DFT results

Crystal	Symmetry	System	Method	Remark	Result
AlN	P63mc	wurtzite structure, in compression along [10-10], other stresses relaxed	DFT (r2SCAN)	-	lateral strain in the [-12-10] direction at 12% axial compression 6.2 %; lateral strain in the [-12-10] direction at 14% axial compression 8.2 %; lateral strain in the [-12-10] direction at 15% axial compression 9.2 %; lateral strain in the [-12-10] direction at 16% axial compression 10.5 %
NiAl	Pm-3m, no. 221	in tension along [110], other stresses relaxed	DFT (r2SCAN)	past the first instability in r2SCAN	lateral strain in the [001] direction at 25% elongation -7.8 %; lateral strain in the [001] direction at 27.5% elongation -8.1 %